Simulation summary

## SrLa₄Se₅ (110) in I4/mmm, no. 139, 12.1 Å thick
PET-OMAD-S (machine-learned potential) results
surface energy: 0.43 J/m²

## Sr₂PtI, (010)-oriented film, roughly 9 angstroms thick, using the ordered phase's crystallographic axes, outermost iodine atoms replaced by bromine
r²SCAN results
work function φ: 2.35 eV

## Mg₃La₄ in Cmmm, no. 65, neutral Mg-site vacancy (V_{Mg}) (site 1 of 2), Mg-rich case, periodic cell with 28 atoms
r²SCAN results
formation energy E_f: 0.93 eV

## La₃IrPd₂Sn₃ in P6̄2m, no. 189
BEEF-vdW results
near-Fermi-level density of states (DOS, window half-width ≈ 0.2 eV): 0.457 states/eV per atom

## A15 Nb₃Au
OFR2 results
near-Fermi-level density of states (DOS, window half-width ≈ 0.4 eV): 1.186 states/eV per atom

## K₅CuSb₂ (101̄0) in R3̄m, no. 166, 6.8 Å thick
PBEsol results
surface energy: 0.43 J/m²

## Pd3NiSe8 in C2/m, sheet, 2 layers
LDA results
theoretical bandgap: 0.00 eV

## HfTa3V4C8 in Pm, neutral C vacancy (site 7 of 8), 32-atom cell
r²SCAN results
near-Fermi-level density of states (DOS, window half-width ≈ 0.4 eV): 0.434 states/eV per atom